Formula	Case	Theory	Remark	Bader charge transfer from defect to electrode, in electrons gained by the electrode	Closest-neighbor bond length of the Ti atom, to O [Å]	Q_Bader(Ti) [e]
Ti on Zr's site in a stack of orthorhombic Hf0.5Zr0.5O2 between TiN(111) electrodes with 5.6 more O per nm²	3.0 Å from the electrode's outer plane at interface 2, at a site bonded to 6 O, 6.3×10¹³ per cm²	r²SCAN	one site in one model	-0.39	1.900	1.99
Ti_Si in the a-HfO2/a-SiO2 stack between TiN(001) contacts with 1.7 excess O per nm²	2.8 Å from the electrode's outer plane at interface 2 (with the amorphous SiO2), at a site bonded to 4 O, 8.6×10¹³ per cm²	r²SCAN	one site in one model	0.02	1.720	2.25